| crystal | symmetry | case | theory | remark | result |
|---|---|---|---|---|---|
| alpha-quartz SiO2 | P3221, no. 154 | Ir(Si) center, charge -3, spin 1, about C1 symmetry, nucleus: Ir with 4 O at 1.91 to 2.18 Å and 1 Si at 2.23 Å, part of the defect and with the most spin | PBEsol on HSE06 geometries | transition-metal guests' couplings missed their lab check; the ground state is unsure; much of the isotropic part may be the PAW potential's error; the PAW potential made test molecules' isotropic parts too large; the orbital term is left out, and may be large; the isotropic part lacks core polarization | isotropic ¹⁹³Ir hyperfine coupling a 123 MHz |
| InGaZnO4 in the amorphous state | - | O atom (bonded to 2 In, 1 Ga and 1 Zn; 2.73 Å from the defect) at interstitial H (charge -1; as H on metal; nearest metals Zn at 1.7 Å, In at 1.8 Å, Zn at 2.8 Å, In at 2.8 Å and Ga at 2.9 Å) | LAK on r2SCAN geometries | such values missed their lab check; a learned potential made the glass; usually not the lowest form at this charge | ¹⁷O quadrupolar coupling constant C_Q -1.68 MHz |
| clean Mo(110) | - | reaction Mo(cht)(CO)3 → Mo(cht)(CO)3* (between the inhibitors; Mo(cht)(CO)3 = tricarbonyl(cycloheptatriene)molybdenum) at a full inhibitor layer of trimethoxy(propyl)silane (bound by Si(nPr)(OMe)3 → SiC5H13O2* + CH2O* + ½ H2; 2.0 per nm²), cell footprint 1.54 nm² | optB88-vdW//r2SCAN+rVV10 | not checked against measurements; the inhibitors move aside, over an unknown barrier | reaction energy to the adsorbed products, relative to the separated reactants -2.00 eV |
| CoSi2 | - | A step (close-packed, with a square microfacet) on the (111) surface, fluorite structure, unreconstructed, terrace ending in a whole Si-Co-Si layer, one layer high, from the vicinal (223) surface with terraces 15.2 Å wide, lowest-energy edge termination in PBEsol at midway chemical potentials, whose least coordinated atom is Si with 5 neighbours, with 1 more Si atom per period than the crystal and its terraces would have | r2SCAN+rVV10 on rescaled PBEsol geometries | such dipoles came out smaller than the few measured ones | step-induced dipole moment μ per edge repeat (μ > 0 lowers the work function) 0.298 D |
| the gas-phase dissociation tBuNHNH2⁺ → (CH3)2CNHNH2⁺ + CH3 | - | parent molecule: tert-butylhydrazine | ωB97M-V//ωB97X-D3(BJ) | not checked against measurements | ΔE_diss(0 K) 1.29 eV |
| β-Si3N4 | - | N(Si) center, charge +2, spin 1/2, about Cs symmetry, nucleus: Si with 4 N at 1.73 to 1.75 Å, 3.35 Å from the atom with the most spin, mean of 2 alike | r2SCAN on HSE06 geometries | - | Voronoi atomic spin population ρ 0.000 electrons |
| Si-doped wurtzite Al0.75Sc0.25N with Si on 12.5% of cation sites and charge-compensating vacancies on 4.17% of cation sites | - | stress-free, single Al28Sc12Si6N48 special quasirandom structure, lowest-barrier path found without constraints for polarization reversal in 48 formula units | DFT-LDA | not checked against measurements | polarization switching barrier 64.8 meV per formula unit |
| shorted ferroelectric capacitor with P4mm BaTiO3(001) meeting the terminal Ir plane of IrAl(001) at both interfaces | - | 16 cation planes thick, ending in TiO2 below and BaO above, CsCl-type IrAl strained to fit the film, abrupt single-domain model, polarized toward the top interface | PBEsol on r2SCAN+rVV10 geometries | the same calculation in HSE06 missed its lab check; the electrode is strained by up to 6.2%; a band edge may be pinned at the Fermi level | n-type SBH (polarization away from the interface) 0.24 eV; φBn at the interface where P points from the film into the electrode 0.62 eV; p-type SBH (polarization away from the interface) 1.59 eV; p-type Schottky barrier with polarisation pointing towards the interface 1.21 eV |